Calculated properties

Crystal & Space group & Case & Method & Remark & Result \\
\hline
ordered Sc$_{0.75}$In$_{0.25}$N & R$\bar{3}$m & uniaxial strain ε = +1.6% along [0001] & PET-OMat-S (machine-learned potential) & - & volume per atom 12.0 Å3/atom \\
Bi$_{2}$InSb$_{3}$Te$_{9}$ & - & sheet & revPBE & doubtful: it includes the strain energy of another functional's geometry & enthalpy of formation -0.18 eV per atom \\